DFT results

Compound & Space group & System & Method & Remark & CBM effective mass [m_e] \\
\hline
Li2Al2SeS3 & Amm2 & P1 order with 50% unlike pairs & DFT (PBEsol) & doubtful: it relaxed to a cell whose proportions differ from the given one's by over 8% & 0.29 \\